First-principles data

Formula, Space group, Case, Theory, Remark, Result
NbO7Y3, Cmcm, -, DFT-PBE, -, m_h* (harmonic average over directions) 2.053 m0
BiSbSnTe4, R3m, "atomically thin sheet, layer number N = 1", rev-vdW-DF2, -, m_h* (harmonic average over directions) 0.176 m0
GaIn3O8Zn2, R-3m, -, DFT-PBE, doubtful, m_h* (harmonic average over directions) 1.498 m0
ScAlTaNbO8, Cm, -, DFT (LDA), doubtful, m_h* (harmonic average over directions) 4.978 m0
S2SnZn, R3m, "atomically thin sheet, layer number N = 1", rev-vdW-DF2, doubtful, m_h* (harmonic average over directions) 2.026 m0
ordered CdSe0.2Te0.8, Cm, -, TPSS, -, m_h* (harmonic average over directions) 0.188 m0
Pb2SnGeCl8, Pm, -, DFT-PBE, -, m_h* (harmonic average over directions) 2.405 m0; Γ-point frequency of the computational cell's topmost phonon branch 273.1 cm⁻¹
Al4O8PbSn, Pm, -, DFT-r2SCAN, doubtful, m_h* (harmonic average over directions) 2.647 m0
AlIn3N10Sc6, Amm2, -, DFT-PBE, -, m_h* (harmonic average over directions) 0.551 m0; mixing energy relative to Sc3In2N5 and Sc3Al2N5 in the I4/mmm structure 11.78 meV per atom
Hf3SSe5, R3, "sheet, 2 layers", DFT (LDA), -, m_h* (harmonic average over directions) 0.181 m0
Hf2SnS2Se4, Cm, -, PBE+rVV10L, -, m_h* (harmonic average over directions) 0.329 m0
CdZnAl2Ga2O8, C2/m, -, DFT-PBE, doubtful, m_h* (harmonic average over directions) 1.566 m0
InGa2Al2AsP4, Cm, -, WC, -, m_h* (harmonic average over directions) 0.221 m0
GeLi4O10SiTi2, P-4m2, -, DFT-PBE, -, m_h* (harmonic average over directions) 1.510 m0
CdO6PbSTe, Pm, -, DFT-r2SCAN, -, m_h* (harmonic average over directions) 1.217 m0
CdMg2O4Zn, P3m1, -, DFT-PBE, -, m_h* (harmonic average over directions) 1.098 m0; Voigt–Reuss–Hill shear modulus 35.57 GPa; isotropic Young's modulus in the Voigt–Reuss–Hill (VRH) scheme 95.97 GPa; C11 150.0 GPa; C12 77.52 GPa
CdPSe3, R-3, "atomically thin sheet, layer number N = 1", LAK, -, m_h* (harmonic average over directions) 0.556 m0
CdH4I6O2Rb2Zn, P1, -, DFT-PBEsol, -, m_h* (harmonic average over directions) 0.827 m0; mixing energy relative to RbH2CdOI3 and RbH2ZnOI3 in the Cc structure -0.710 meV per atom
Ge2N4Sn, I-42d, -, DFT-PBEsol, doubtful, m_h* (harmonic average over directions) 2.008 m0
BiTeI, P3m1, -, PBE+D3(BJ), -, m_h* (harmonic average over directions) 0.649 m0
indium oxychloride (InOCl), Pmmn, -, PBE+D3, -, m_h* (harmonic average over directions) 1.401 m0
AgCu3O2, R-3m, -, PBE+U, doubtful: it relaxed to a cell whose proportions differ from the given one's by over 8%, m_h* (harmonic average over directions) 0.704 m0; Γ-point frequency of the computational cell's topmost phonon branch 597.0 cm⁻¹; mixing energy relative to Cu2O and Ag2O in the Pn-3m structure -11.95 meV per atom
ordered InSe0.25S0.75, R3m, -, r2SCAN+rVV10, -, m_h* (harmonic average over directions) 0.293 m0
In3Ga2P4As, R3m, -, DFT-PBE, -, m_h* (harmonic average over directions) 0.082 m0; Voigt–Reuss–Hill shear modulus 35.20 GPa; isotropic Young's modulus in the Voigt–Reuss–Hill (VRH) scheme 88.73 GPa; C11 113.4 GPa; C12 37.66 GPa